Q: What does rev-vdW-DF2 give for the reaction 6 Al(CH3CH(CH2)CH3)3(g) + Ru(tmm)(CO)3(g) → RuAl6(s) + 7 CH3CH(CH3)CH3(g) + 12 CH3C(CH2)CH3(g) + 3 CO(g) + H2(g) (tmm: trimethylenemethane) (remark: this method missed its lab check, putting depositions too far uphill)?
A: The reaction energy from total electronic energies is 1.72 eV, the thermodynamic driving force as ΔG of reaction at 200 °C, each gas at 1 bar is -10.71 eV, the thermodynamic driving force as ΔG of reaction at 300 °C, each gas at 1 bar is -13.10 eV and the thermodynamic driving force as ΔG of reaction at 400 °C, each gas at 1 bar is -15.46 eV.

Task: estimate the HSE result for an N dangling bond (backed by two Si) near the interface of Si2N2O on Si(001) (3.2 Å into the amorphous Si2N2O from interface 2) (remark: one site in one model; one charge is only metastable; this method missed its lab check).
Answer: defect level (+1/0) above E_V of silicon -1.02 eV and defect level (0/-1) above E_V of silicon -0.11 eV